Calculated properties

RbICl [Cmcm] / r²SCAN+rVV10 (remark: doubtful: the cell and its end members may not have kept one structure) / RbCl₂–RbI₂ mixing energy (I4/mmm endmembers as reference): -7.832 meV/atom
Rb₄I₇Cl [Amm2, orthorhombic] / MACE-MPA-0 (machine-learned potential) (remark: doubtful: the cell and its end members may not have kept one structure) / RbCl₂–RbI₂ mixing energy (I4/mmm endmembers as reference): 13.10 meV/atom